a-SiC:H (42 at.% H, Si40C44H60), one He atom, min.-energy site, 1 cell, d(center–nearest atom) = 2.12 Å in pristine glass, min. contact d(He···H) = 2.13 Å by PBE0-D3(BJ) on r2SCAN+rVV10 geometries (remark: not checked against measurements; the glass is a bond-switching model) => incorporation energy relative to the isolated gas species (negative if bound) 0.02 eV
asymmetric 61.9° grain boundary (1 -5 5)/(-7 -1 1) (Σ17) in bcc W by r2SCAN (remark: a lower structure may exist) => radius of the largest sphere containing no nuclei 2.22 Å
amorphous In-Ga-Zn oxide (In:Ga:Zn = 1:1:2), Zn atom (bonded to 4 O and 1 H; to 4 O without the defect; 1.85 Å from the defect) at interstitial H (charge -1; as H on metal; nearest metals Zn at 1.6 Å, Zn at 1.9 Å, Zn at 2.6 Å, Ga at 2.8 Å and Zn at 3.2 Å) by r2SCAN (remark: such values missed their lab check; a learned potential made the glass; usually not the lowest form at this charge) => electric quadrupole interaction constant C_Q(⁶⁷Zn) 14.8 MHz, asymmetry parameter of the nuclear quadrupole interaction 0.82
Y2Ni2Sn (space group Immm), r2SCAN structure, axes a < b < c by r2SCAN + Boltzmann transport with a constant mean free path (remark: this method missed its lab check; the bands' parts of the mean Hall coefficient nearly cancel, so unequal scattering could change even its sign) => 1/(e·abs(mean R_H)) at 295 K 4.36 ×10²² cm⁻³, 295 K Hall mobility per nm of MFP 0.913 cm2/V·s
cell of 16 MgO formula units in the NaCl structure with 1 Be substituting for Mg, epitaxial (111) film, 0% in-plane biaxial strain, R3m symmetry by r2SCAN+rVV10 (remark: not checked against measurements) => effective number of nearest neighbors around Be 3, maximum Be displacement from the ideal position 0.58 Å, maximum O displacement from the ideal position 0.15 Å
wurtzite GaN with Sc on 16.7% of the cation sites, stress-free, one quasi-random Ga40Sc8N48 cell by PBEsol (remark: the same calculation in r2SCAN+rVV10 missed its lab check) => electronic dielectric constant in the basal plane 6.05, ε_zz^∞ (z ∥ c) 6.25
gas-phase dissociative electron attachment e⁻ + aniline → Ph + NH2⁻ by PBE0-D3(BJ)//ωB97X-D3(BJ) (remark: not checked against measurements) => minimum energy thermochemically required for the reaction at 0 K 3.86 eV
anatase-phase TiO2, (101) layer, -0.5% equibiaxial strain, C2/m monodomain, undistorted anatase axes, constant-strain conditions at 0 K by LDA (remark: the same calculation in r2SCAN+rVV10 missed its lab check) => large-signal ε_r (E ⊥ film plane, ±1 MV/cm) 52.1, out-of-plane polarization change ΔP_⊥ under an applied field of 1 MV/cm 4.53 μC cm⁻², ESD (1 MV/cm, field normal to film) 2.26 J/cm³